First-principles data

| formula | space group | system | method | remark | electron affinity [eV] | expt. |
|---|---|---|---|---|---|---|
| hexagonal boron nitride | P-6m2 | ultrathin sheet, 2 layers thick | HSE06@PBE | doubtful | 0.96 | BN (cubic, F-43m): electron affinity -0.3 eV |
| monoclinic Ge₂BiSbTe₅ | Cm | (010) surface plane, 9.3 Å thick film | PBEsol | - | 4.59 | - |